{"compound": "Be4Zn4S7Se", "space_group": "No. 156", "method": "r2SCAN-L", "remark": "doubtful: it includes the strain energy of another functional's geometry", "formation energy [eV per atom]": -0.98}
{"compound": "L10 IrMn", "space_group": "No. 123", "method": "mBEEF", "magnetic moment [μB per atom]": 0.00}
{"compound": "BiSb3Se6", "space_group": "No. 6", "method": "HSE06+D3(BJ)", "volume [Å³ per atom]": 26.0}
{"compound": "BiSbTe5", "space_group": "No. 8", "method": "rVV10", "bulk modulus [GPa]": 18}
{"compound": "ScTi2Al4", "space_group": "No. 139", "method": "PET-MAD-S 1.6 (machine-learned potential)", "lowest optical phonon at the zone centre (negative if imaginary) [cm⁻¹]": 150.5}
{"compound": "ZnPt5", "space_group": "No. 12", "method": "PET-MAD-S 1.6 (machine-learned potential)", "bulk modulus [GPa]": 201}
{"compound": "LaBiFe2O6", "space_group": "No. 155", "method": "SevenNet-0 (machine-learned potential)", "remark": "doubtful: the cell and its end members may not have kept one structure", "energy of mixing from LaFeO3 and BiFeO3 in the R-3c structure [meV/atom]": 7.534}
{"compound": "MgInZr8Cu2", "space_group": "No. 139", "method": "optB88-vdW", "remark": "doubtful: it includes the strain energy of another functional's geometry", "formation energy [eV per atom]": -0.15}
{"compound": "TiMoPt6", "space_group": "P4/mmm", "method": "HSE", "remark": "doubtful: it includes the strain energy of another functional's geometry", "formation energy [eV per atom]": -0.59}
{"compound": "SrH2PbO2BrCl", "space_group": "No. 8", "system": "+1% axial strain in the [100] direction", "method": "HSE", "calculated smallest direct gap [eV]": 4.423}
{"compound": "Sn3BiSbSe6", "space_group": "No. 149", "method": "GGA-PBEsol", "bulk modulus [GPa]": 41}
{"compound": "PdAuSn4", "space_group": "No. 123", "method": "GGA-PBEsol", "formation energy [eV per atom]": -0.29}